Simulation summary

crystal, space group, method, remark, enthalpy of mixing ΔH_mix from the Fm-3m end members Li2Se and Na2Se [meV per atom]
Li5Na3Se4, P-43m, PBE+D3, doubtful: it includes the strain energy of another functional's geometry, 59.38